Computed values

r²SCAN+rVV10 predicts that TiO₂(112) [I4₁/amd] on top of CaGeN₂(001) has a W_sep of 2.43 J/m², a d_min (film–substrate) of 1.80 angstrom and an interface dipole of 1.19 eV. r²SCAN+rVV10 gives CaZrO₃(010) on top of KNbO₃(100), fit 3 a W_sep of 1.00 J/m², a d_min (film–substrate) of 2.20 angstrom and an interface dipole of 1.87 eV. r2SCAN predicts that V4ZnAl (space group P4/mmm) has a mean atomic volume of 14 Å^3/atom. r²SCAN+rVV10 predicts that Fm-3m Pt(100) on Fm-3m LiH(100) has a d_min (film–substrate) of 1.66 angstrom and an interface dipole of 4.14 eV. HSE06 + spin-orbit coupling predicts that the InAs/In₀.₂₅Al₀.₇₅P₀.₃₁₂₅Sb₀.₆₈₇₅ heterojunction, pseudomorphic on InP(001) has a conduction-band edge of In₀.₂₅Al₀.₇₅P₀.₃₁₂₅Sb₀.₆₈₇₅ above that of InAs of 1.07 eV, a valence-band edge of InAs above that of In₀.₂₅Al₀.₇₅P₀.₃₁₂₅Sb₀.₆₈₇₅ of -0.166 eV, a calculated energy gap of InAs of 0.319 eV and a calculated energy gap of In₀.₂₅Al₀.₇₅P₀.₃₁₂₅Sb₀.₆₈₇₅ of 1.22 eV. dielectric-dependent PBE0 predicts that the a-Hf₂Sc₂O₇/GaN insulator-semiconductor interface (remark: a learned potential made the glass) has a calculated forbidden gap width of the dielectric of 6.08 eV. r²SCAN with HSE06 band edges gives a HfN contact to SiGe(001) (remark: this method failed a lab check: a barrier's change between two nitrides or other such compounds on Si or Ge) a φBn of 0.819 eV and a φBp of 0.215 eV. HSE06 + spin-orbit coupling gives In0.8125Ga0.1875As/AlAs0.5Sb0.5 on InAs(001) a conduction-band edge of AlAs₀.₅Sb₀.₅ above that of In₀.₈₁₂₅Ga₀.₁₈₇₅As of 1.03 eV, a valence-band edge of In₀.₈₁₂₅Ga₀.₁₈₇₅As above that of AlAs₀.₅Sb₀.₅ of 0.0555 eV, a calculated energy gap of In₀.₈₁₂₅Ga₀.₁₈₇₅As of 0.262 eV and a calculated energy gap of AlAs₀.₅Sb₀.₅ of 1.35 eV. r²SCAN+rVV10 predicts that Pmc21 ScAlN2(100) [wurtzite (11-20)] on Pmn21 AgCu2PS4(110) has a W_sep of 1.14 J/m², a d_min (film–substrate) of 1.84 angstrom and an interface dipole of -1.59 eV. r2SCAN gives CoV on amorphous HfSiO4 (remark: a learned potential made the glass) a work function of the separated electrode of 3.88 eV and a rigid work of separation of 1.63 J/m². r²SCAN+rVV10 predicts that In(110) on top of SrMg₂Bi₂(10-11) has a d_min (film–substrate) of 2.94 angstrom and an interface dipole of 0.540 eV. r2SCAN predicts that Sr₂CdSiF₂ (space group P6₃/mmc, #194) has a calculated Eg of 0.3 eV. r2SCAN gives an AuGa₂ contact to In₂AsP(110) an interfacial energy of 0.611 J/m². r²SCAN+rVV10 predicts that P4/nmm HfSiS(001) on P21/c HfO2(10-1) has a d_min (film–substrate) of 2.21 angstrom and an interface dipole of 0.383 eV. r2SCAN predicts that Sr₂BeSi₂O₇ (space group P-42₁m, #113) has a shear modulus μ of 63 GPa and a Young's modulus E of 160 GPa. r²SCAN+rVV10 with HSE06 band edges gives a film of Ta₂C(0001) on cubic C(111), fit 2 (remark: this method failed a lab check: a barrier's change between two metals on one substrate) a φBn of 4.41 eV and a φBp of 0.893 eV. HSE06 + spin-orbit coupling gives the In₀.₅Al₀.₃₁₂₅Ga₀.₁₈₇₅As/GaAsSb (Sb content 93.75%) heterojunction, pseudomorphic on InP(001) a conduction-band edge of GaAs₀.₀₆₂₅Sb₀.₉₃₇₅ above that of In₀.₅Al₀.₃₁₂₅Ga₀.₁₈₇₅As of 0.568 eV, a valence-band edge of In₀.₅Al₀.₃₁₂₅Ga₀.₁₈₇₅As above that of GaAs₀.₀₆₂₅Sb₀.₉₃₇₅ of -0.994 eV, a calculated energy gap of In₀.₅Al₀.₃₁₂₅Ga₀.₁₈₇₅As of 1.11 eV and a calculated energy gap of GaAs₀.₀₆₂₅Sb₀.₉₃₇₅ of 0.688 eV. r²SCAN+rVV10 gives V₃Sn(110) on top of cubic BN(110) (remark: this method failed a lab check: work of separation) a W_sep of 3.26 J/m². r²SCAN+rVV10 predicts that IrO₂(100) on top of ZrN(100), fit 2 has a W_sep of 3.83 J/m², a d_min (film–substrate) of 1.98 angstrom and a contact potential difference of 4.07 eV. r²SCAN+rVV10 with HSE06 band edges gives MgF₂(110) on a Nb₂O₅(100) substrate a valence-band edge of MgF₂ above that of Nb₂O₅ of -2.08 eV and a conduction-band edge of MgF₂ above that of Nb₂O₅ of 3.45 eV. r2SCAN gives V6C5 (space group P3112) a shear modulus μ of 186 GPa and a Young's modulus E of 447 GPa. r²SCAN+rVV10 predicts that LiF(100) on top of BaSnO₃(100) has a W_sep of 1.34 J/m², a d_min (film–substrate) of 2.11 angstrom and an interface dipole of -0.301 eV. r²SCAN+rVV10 gives FeAs₂(001) on top of Ca₂GeO₄(010), fit 2 a W_sep of 1.29 J/m², a d_min (film–substrate) of 1.90 angstrom and an interface dipole of 1.39 eV. HSE06 + spin-orbit coupling gives the GaAsSb (Sb content 68.75%)/In₀.₀₆₂₅Al₀.₈₇₅Ga₀.₀₆₂₅As heterojunction, pseudomorphic on In₀.₂₃₂₅Ga₀.₇₆₇₅As(001) a conduction-band edge of In₀.₀₆₂₅Al₀.₈₇₅Ga₀.₀₆₂₅As above that of GaAs₀.₃₁₂₅Sb₀.₆₈₇₅ of -0.0832 eV, a valence-band edge of GaAs₀.₃₁₂₅Sb₀.₆₈₇₅ above that of In₀.₀₆₂₅Al₀.₈₇₅Ga₀.₀₆₂₅As of 1.22 eV, a calculated energy gap of GaAs₀.₃₁₂₅Sb₀.₆₈₇₅ of 0.731 eV and a calculated energy gap of In₀.₀₆₂₅Al₀.₈₇₅Ga₀.₀₆₂₅As of 1.87 eV.